First-principles data

r²SCAN predicts that SrTi2Pt2 (I4/mmm) has a Ti 3d electron count per atom (filled states) of 2.9, an occupied Ti 3d band centre relative to EF of -2.17 eV, a Pt 5d electron count per atom (filled states) of 8.9 and an occupied Pt 5d band centre relative to EF of -4.31 eV.